Simulation summary

wurtzite GaN (P63mc), B on Ga's site next to Fe on Ga's site, charge 0, spin 5/2, about C1 symmetry, nucleus: Ga with 4 N at 1.94 to 1.95 Å, 3.17 Å from the atom with the most spin
functional: PBEsol on HSE06 geometries
remark: the isotropic part lacks core polarization
A_iso(⁶⁹Ga): 9.93 MHz
axial hyperfine coupling constant b of ⁶⁹Ga (with A∥ = a + 2b): 1.33 MHz